compound  system  theory  remark  energy of passivation with F₂ molecules as the source or sink of atoms (EF midway between the Si VBM and CBM, negative if exothermic) [eV]  defect passivation energy with HF as the reactant and 1/2 H₂ as the byproduct (Fermi energy at the center of the silicon bandgap, negative if exothermic) [eV]
Si dangling bond with three O back-bonds plus an added F atom near the interface between SiO₂ and Si(110), model 2  3.5 Å into the amorphous SiO2 from interface 1  HISS  one site in one model; the site was built around H, so may be tight; a lower structure may be missing; not checked against measurements  -5.93  -2.89